Formula & Space group & Theory & ab-plane effective electron mass [m₀] & Electron effective mass along [001] [m₀] \\
\hline
NaAcOsO6 & P312 & r2SCAN & 1.5 & 0.82 \\